Simulation summary

| Compound | Case | Functional | Remark | mid-film out-of-plane polarization as a fraction of the bulk value [%] |
|---|---|---|---|---|
| orthorhombic (Pca2_1) Hf0.5Zr0.5O2(001) ferroelectric capacitor with Ti-terminated TiN(111) electrodes at zero bias | 8 cation planes thick, ordered alloy, rock-salt TiN strained to fit the film, abrupt single-domain model, polarization counted from cubic fluorite, with Hf in place of all the outermost cations at its top interface, polarized away from the top interface | r2SCAN+rVV10 | not checked against measurements; the film became distorted at an interface | 93 |
| a shorted capacitor of polar (Pca21) Hf0.5Zr0.5O2 (001) between O-ended RuO2(100) electrodes | 8 cation planes thick, ordered alloy, rutile RuO2 strained to fit the film, abrupt single-domain model, polarization counted from cubic fluorite, with 1/2 N added for each outermost cation at its top interface, polarized toward the top interface | r2SCAN+rVV10 | not checked against measurements | 96 |
| short-circuited Ru(0001)/Pca2_1-Hf0.5Zr0.5O2(111)/Ru(0001) heterostructure | 6 cation planes thick, ordered alloy, hcp Ru strained to fit the film, abrupt single-domain model, polarization counted from cubic fluorite, with Ge in place of all the outermost cations at its top interface, polarized away from the top interface | r2SCAN+rVV10 | not checked against measurements | 77 |
| a shorted capacitor of polar (Pca21) Hf0.5Zr0.5O2 (111) between Pt(111) electrodes | 6 cation planes thick, ordered alloy, fcc Pt strained to fit the film, abrupt single-domain model, polarization counted from cubic fluorite, with 1/2 O added and 1/2 H added for each outermost cation at its top interface, polarized away from the top interface | r2SCAN+rVV10 | not checked against measurements; an electrode reconstructed | 78 |
| a shorted capacitor of wurtzite Al0.67Sc0.33N (0001) on Pt(111) and under W(110) | 8 cation planes thick, ordered alloy with zigzag chains of the rarer cation, fcc Pt and bcc W strained to fit the film, abrupt single-domain model, polarized away from the top interface | r2SCAN+rVV10 | not checked against measurements; an electrode reconstructed | 106 |
| a shorted capacitor of polar (Pca21) Hf0.5Zr0.5O2 (001) between Au(110) electrodes | 8 cation planes thick, ordered alloy, fcc Au strained to fit the film, abrupt single-domain model, polarization counted from cubic fluorite | r2SCAN+rVV10 | not checked against measurements; the electrode is strained by up to 6.0%; an electrode reconstructed | 102 |
| wurtzite Al0.67Sc0.33N(0001) film sandwiched between Ti-terminated TiN(111) electrodes under short-circuit conditions | 8 cation planes thick, ordered alloy with zigzag chains of the rarer cation, rock-salt TiN strained to fit the film, abrupt single-domain model, with Hf in place of all the outermost cations at its top interface, polarized toward the top interface | r2SCAN+rVV10 | not checked against measurements; the electrode is strained by up to 5.6% | 101 |
| a shorted capacitor of wurtzite Al0.75Y0.25N (0001) between N-ended ZrN(111) electrodes | 8 cation planes thick, ordered alloy with zigzag chains of the rarer cation, rock-salt ZrN strained to fit the film, single domain | r2SCAN+rVV10 | not checked against measurements; an electrode reconstructed; an interface reacted | 97 |
| tetragonal (P4mm) PbTiO3(001) sandwiched between short-circuited Al(001) electrodes | 16 cation planes thick, ending in TiO2 below and PbO above, fcc Al strained to fit the film, abrupt single-domain model, polarized toward the top interface | r2SCAN+rVV10 | not checked against measurements; carriers spilled into the film in r2SCAN+rVV10, so barriers and fields reflect a pinned band edge, not the interface | 107 |
| shorted capacitor of wurtzite Al0.67Sc0.33N (0001) on Pt(111) and under Hf-ended HfN(111) | 8 cation planes thick, ordered alloy with zigzag chains of the rarer cation, fcc Pt and rock-salt HfN strained to fit the film, abrupt single-domain model, polarized toward the top interface | r2SCAN+rVV10 | not checked against measurements | 92 |
| Pca2_1 Hf0.5Zr0.5O2(001) ferroelectric capacitor with RuAl(110) top and bottom electrodes in short circuit | 8 cation planes thick, ordered alloy, CsCl-type RuAl strained to fit the film, abrupt single-domain model, polarization counted from cubic fluorite, with 1/2 O added and 1/2 H added for each outermost cation at its top interface, polarized toward the top interface | r2SCAN+rVV10 | not checked against measurements | 103 |